Computed values

the RPA on the volume (on r2SCAN's orbitals) gives D019 Mn3Ga (P6_3/mmc) a V_RPA of 14.44 Å³/atom.
r2SCAN+rVV10 predicts that Pb3CdSe4 (Pm-3m) has a shear modulus of 29.3 GPa and a Young's modulus of 75 GPa.
r²SCAN predicts that ScTaC2 (I4_1/amd) has a density of 8.94 g/cm^3, an energy above the convex hull of competing phases of 19 meV per atom, a cohesive energy (E_coh) of 7.61 eV per atom and a density of states at the Fermi energy of 0.12 per eV per atom.
r2SCAN+rVV10 gives BiInTe2 (R-3m) a formation energy from the elements of -0.3 eV per atom.
derived from G0W0@HSE06 predicts that zinc-blende aluminum monophosphide has an Eg(G0W0) − Eg(HSE06) of 0.56 eV.
r²SCAN gives half-Heusler MnCoSb (F-43m) a calculated bandgap energy of 0.0 eV.
r²SCAN gives the MoCoP(210) surface (Pnma) an E_surf of 2.0 J m⁻².
r2SCAN, Reuss's bound at 300 K gives Tm2In3 (P4/m) a bulk modulus (Reuss bound) at 300 K calculated with r²SCAN of 58.7 GPa.
r2SCAN+U predicts that Ni2FeO2(BO3) ludwigite has a total magnetic moment per atom of 0.3 μB/atom.
r²SCAN predicts that the Mg4Rh7As6(110) surface (Im-3m) has an E_surf of 1.3 J m⁻².
HSE gives Co2SiO4 (Imma) an elastic modulus E at the HSE06 level of 218 GPa, a HSE06 shear modulus G of 83 GPa, a K_HSE06 of 187 GPa and a specific modulus of elasticity of 43.1 GPa cm³/g. In the lab, Co2SiO4 (olivine, Pnma) shows a shear modulus of 62 GPa (single crystal, 298 K, isotropic average). In the lab, Co2SiO4 (γ (spinel), Fd-3m) shows a bulk modulus of 210 GPa (isothermal).
r²SCAN gives YAsTe (Pnma) a density of 6.33 g/cm^3, an energy above the convex hull of competing phases of -13 meV per atom and a cohesive energy (E_coh) of 4.45 eV per atom.